First-principles data

PET-OMat-S (machine-learned potential) predicts that L12 NbRu3 (-2.4% biaxial strain parallel to (111)) has a softest optical mode frequency at q = 0 (negative if unstable) of 110.2 cm^-1.
GAM predicts that WTaNbAl9 [Fmm2] has a calculated bandgap of 0.0 eV.